Task: estimate the r2SCAN+rVV10 result for HfO2 in the antipolar Pbca structure, dual-substituted on the cation sublattice with 6.25% La and 6.25% V (stress-free, one quasi-random Hf28La2V2O64 cell) (remark: not checked against measurements).
Answer: energy relative to the polar Pca21 phase 0.7 meV per formula unit

Task: estimate the r2SCAN+rVV10 result for titanium-doped Hf0.75Zr0.25O2, orthorhombic, space group Pbcn (No. 60), 3.12% cation-site doping (stress-free, one quasi-random Hf23Zr8TiO64 cell) (remark: not checked against measurements).
Answer: energy relative to the polar Pca21 phase 66.4 meV per formula unit

Q: What does HSE06 on r2SCAN+rVV10 geometries give for ZrO2 in the antipolar Pbca structure, dual-substituted on the cation sublattice with 12.5% La and 6.25% W (stress-free, one quasi-random Zr26La4W2O64 cell) (remark: not checked against measurements)?
A: The energy relative to the polar Pca21 phase is 9.4 meV per formula unit.

Q: What does r²SCAN give for the tetragonal polymorph of HfO2 (P42/nmc) with 6.25% of its cation sites taken by Ba and 12.5% by Ta (stress-free, one quasi-random Hf26Ta4Ba2O64 cell) (remark: the same calculation in r2SCAN+rVV10 missed its lab check; the tetragonal cell is distorted, and is tetragonal only on average)?
A: The energy relative to the polar Pca21 phase is 15.9 meV per formula unit.

Task: estimate the HSE06 on r2SCAN+rVV10 geometries result for Hf0.5Zr0.5O2 with the monoclinic P21/c structure and dual cation substitution by Ba (3.12%) and W (3.12%) (stress-free, one quasi-random Hf15Zr15BaWO64 cell) (remark: not checked against measurements).
Answer: energy relative to the polar Pca21 phase -46.9 meV per formula unit

Task: estimate the PBEsol result for m-ZrO2 (space group P21/c) with substitutional La at 3.12% of cation sites and H at 1.56% of anion sites (stress-free, one quasi-random Zr31LaO63H cell) (remark: not checked against measurements).
Answer: energy relative to the polar Pca21 phase -38.9 meV per formula unit

Q: What does HSE06 on r2SCAN+rVV10 geometries give for Hf0.5Zr0.5O2 with the monoclinic P21/c structure and dual cation substitution by Ba (6.25%) and Ta (12.5%) (stress-free, one quasi-random Hf13Zr13Ta4Ba2O64 cell) (remark: not checked against measurements; the monoclinic phase is strongly distorted)?
A: The energy relative to the polar Pca21 phase is -83.6 meV per formula unit.

Task: estimate the LDA result for the tetragonal polymorph of ZrO2 (P42/nmc) with 6.25% of its cation sites taken by Si and 6.25% by Ce (stress-free, one quasi-random Zr28Si2Ce2O64 cell) (remark: the same calculation in r2SCAN+rVV10 missed its lab check).
Answer: energy relative to the polar Pca21 phase -109.5 meV per formula unit

Task: estimate the r²SCAN result for antipolar orthorhombic (Pbca) HfO2 with Mg on 3.12% of the cation sites and Nb on 6.25% of the cation sites (stress-free, one quasi-random Hf29Nb2MgO64 cell) (remark: not checked against measurements).
Answer: energy relative to the polar Pca21 phase -14.5 meV per formula unit

Q: What does LDA give for ZrO2 with the monoclinic P21/c structure and dual cation substitution by La (9.38%) and V (9.38%) (stress-free, one quasi-random Zr26La3V3O64 cell) (remark: not checked against measurements; the polar phase is strongly distorted)?
A: The energy relative to the polar Pca21 phase is 12.5 meV per formula unit.

Q: What does r2SCAN+rVV10 give for Hf0.5Zr0.5O2 with the monoclinic P21/c structure and dual cation substitution by Y (6.25%) and P (6.25%) (stress-free, one quasi-random Hf14Zr14Y2P2O64 cell) (remark: not checked against measurements)?
A: The energy relative to the polar Pca21 phase is -36.6 meV per formula unit.

Task: estimate the r2SCAN+rVV10 result for Hf0.5Zr0.5O2 with the monoclinic P21/c structure and dual cation substitution by Ca (6.25%) and Ta (12.5%) (stress-free, one quasi-random Hf13Zr13Ta4Ca2O64 cell) (remark: not checked against measurements).
Answer: energy relative to the polar Pca21 phase -52.2 meV per formula unit

Task: estimate the PBEsol result for monoclinic (P21/c) HfO2 with Al on 6.25% of the cation sites and H on 3.12% of the anion sites (stress-free, one quasi-random Hf30Al2O62H2 cell) (remark: not checked against measurements).
Answer: energy relative to the polar Pca21 phase -48.6 meV per formula unit

Q: What does PBEsol give for monoclinic (P21/c) ZrO2 with La on 3.12% and Sc on 3.12% of cation sites and compensating vacancies on 1.56% of O sites (stress-free, one quasi-random Zr30LaScO63 cell) (remark: not checked against measurements)?
A: The energy relative to the polar Pca21 phase is -38.4 meV per formula unit.

Q: What does r2SCAN+rVV10 give for monoclinic (P21/c) HfO2 with Ba on 3.12% of the cation sites and W on 3.12% of the cation sites (stress-free, one quasi-random Hf30BaWO64 cell) (remark: not checked against measurements)?
A: The energy relative to the polar Pca21 phase is -32.0 meV per formula unit.

Task: estimate the r2SCAN+rVV10 result for the tetragonal polymorph of Hf0.5Zr0.5O2 (P42/nmc) with 12.5% of its cation sites taken by La and 6.25% by Mo (stress-free, one quasi-random Hf13Zr13La4Mo2O64 cell) (remark: this method missed its lab check; the tetragonal cell is distorted, and is tetragonal only on average).
Answer: energy relative to the polar Pca21 phase -22.0 meV per formula unit